DFT results

Q: What does r2SCAN give for LiCoSbO4 (C2/m)?
A: The magnetic moment per atom is 0.00 Bohr magnetons per atom.

Task: estimate the r2SCAN result for BNb6Si2 (P-62m).
Answer: magnetic moment per atom 0.00 Bohr magnetons per atom

Task: estimate the r²SCAN+U result for Fe8O9 (P-3).
Answer: magnetic moment per atom 0.00 Bohr magnetons per atom

Q: What does PBE give for Cs2Cu2Se4Ti (P42/mcm)?
A: The magnetic moment per atom is 0.00 Bohr magnetons per atom.